* LaScRu [P4/nmm]: r2SCAN electric field gradient Vzz at La 20.2 ×10²¹ V/m², La-site field-gradient asymmetry parameter 0.00, La NQCC (absolute value) 101 MHz, highest nuclear quadrupole resonance frequency of lanthanum 21.6 MHz, electric field gradient Vzz at Sc 2.13 ×10²¹ V/m², Sc-site field-gradient asymmetry parameter 0.00
* Cs3Ba2PaS6 [C2/m]: r2SCAN+rVV10 electric field gradient Vzz at Ba 8.34 ×10²¹ V/m², Ba-site field-gradient asymmetry parameter 0.15, Ba NQCC (absolute value) 47.6 MHz, highest nuclear quadrupole resonance frequency of barium 23.9 MHz, electric field gradient Vzz at Pa 3.99 ×10²¹ V/m², Pa-site field-gradient asymmetry parameter 0.32
* MnPd7Te2 [I4/mmm]: r2SCAN electric field gradient Vzz at Mn 0.14 ×10²¹ V/m², Mn-site field-gradient asymmetry parameter 0.00, Mn NQCC (absolute value) 1.10 MHz, highest nuclear quadrupole resonance frequency of manganese 0.331 MHz, electric field gradient Vzz at Te -3.94 ×10²¹ V/m², Te-site field-gradient asymmetry parameter 0.00
* LiNp5S8 [P1]: r2SCAN electric field gradient Vzz at Li 0.064 ×10²¹ V/m², Li-site field-gradient asymmetry parameter 0.47, Li NQCC (absolute value) 0.062 MHz, highest nuclear quadrupole resonance frequency of lithium 0.032 MHz
* Ce₃S₄ [I4̄3d]: r2SCAN electric field gradient Vzz at S 1.26 ×10²¹ V/m², S-site field-gradient asymmetry parameter 0.22, S NQCC (absolute value) 2.11 MHz, highest nuclear quadrupole resonance frequency of sulfur 1.06 MHz
* Ca₃LaTi₄O₁₂ [Pm]: r2SCAN+U electric field gradient Vzz at La 7.83 ×10²¹ V/m², La-site field-gradient asymmetry parameter 0.85, La NQCC (absolute value) 39.0 MHz, highest nuclear quadrupole resonance frequency of lanthanum 7.72 MHz
* NaAg(CN)2 [C2/c]: r2SCAN electric field gradient Vzz at Na 0.35 ×10²¹ V/m², Na-site field-gradient asymmetry parameter 0.33, Na NQCC (absolute value) 0.875 MHz, highest nuclear quadrupole resonance frequency of sodium 0.445 MHz, electric field gradient Vzz at Ag -35.0 ×10²¹ V/m², Ag-site field-gradient asymmetry parameter 0.01
* usovite-type Ba₂CaCuV₂F₁₄: r2SCAN+U electric field gradient Vzz at Ba 4.74 ×10²¹ V/m², Ba-site field-gradient asymmetry parameter 0.45, Ba NQCC (absolute value) 27.0 MHz, highest nuclear quadrupole resonance frequency of barium 14.0 MHz, electric field gradient Vzz at Ca 2.34 ×10²¹ V/m², Ca-site field-gradient asymmetry parameter 0.77
* Li₂SrPbSb₂ [P3̄m1]: r2SCAN+rVV10 electric field gradient Vzz at Li 0.053 ×10²¹ V/m², Li-site field-gradient asymmetry parameter 0.00, Li NQCC (absolute value) 0.052 MHz, highest nuclear quadrupole resonance frequency of lithium 0.026 MHz, electric field gradient Vzz at Sr 0.21 ×10²¹ V/m², Sr-site field-gradient asymmetry parameter 0.00
* La₄Ni₂Ru [I4̄2d]: r2SCAN electric field gradient Vzz at La 5.90 ×10²¹ V/m², La-site field-gradient asymmetry parameter 0.88, La NQCC (absolute value) 29.4 MHz, highest nuclear quadrupole resonance frequency of lanthanum 5.78 MHz, electric field gradient Vzz at Ni -7.21 ×10²¹ V/m², Ni-site field-gradient asymmetry parameter 0.16
* TiCr6Mn2 [C2/m]: r2SCAN electric field gradient Vzz at Ti -1.34 ×10²¹ V/m², Ti-site field-gradient asymmetry parameter 0.63, Ti NQCC (absolute value) 7.98 MHz, highest nuclear quadrupole resonance frequency of titanium 1.64 MHz, electric field gradient Vzz at Mn -0.98 ×10²¹ V/m², Mn-site field-gradient asymmetry parameter 0.82
* HgZnTe₂ [Pna2₁]: r2SCAN+rVV10 electric field gradient Vzz at Zn 0.33 ×10²¹ V/m², Zn-site field-gradient asymmetry parameter 0.39, Zn NQCC (absolute value) 0.964 MHz, highest nuclear quadrupole resonance frequency of zinc 0.281 MHz
* beta-RbSmMo₂O₈: r2SCAN electric field gradient Vzz at Rb 3.34 ×10²¹ V/m², Rb-site field-gradient asymmetry parameter 0.57, Rb NQCC (absolute value) 10.8 MHz, highest nuclear quadrupole resonance frequency of rubidium 5.67 MHz, electric field gradient Vzz at Mo -8.37 ×10²¹ V/m², Mo-site field-gradient asymmetry parameter 0.32
* TlAgFe2I8 [C2/m]: r2SCAN+U+rVV10 electric field gradient Vzz at Tl -8.14 ×10²¹ V/m², Tl-site field-gradient asymmetry parameter 0.31, electric field gradient Vzz at Ag -1.85 ×10²¹ V/m², Ag-site field-gradient asymmetry parameter 0.86, electric field gradient Vzz at Fe -2.32 ×10²¹ V/m², Fe-site field-gradient asymmetry parameter 0.03
* Rh₄SiP [R3̄m]: r2SCAN electric field gradient Vzz at Si 0.28 ×10²¹ V/m², Si-site field-gradient asymmetry parameter 0.00, electric field gradient Vzz at P -0.89 ×10²¹ V/m², P-site field-gradient asymmetry parameter 0.00
* WCoP₂ [P6₃/mmc]: r2SCAN electric field gradient Vzz at W -15.0 ×10²¹ V/m², W-site field-gradient asymmetry parameter 0.00, electric field gradient Vzz at Co 0.02 ×10²¹ V/m², electric field gradient Vzz at P 1.19 ×10²¹ V/m², P-site field-gradient asymmetry parameter 0.00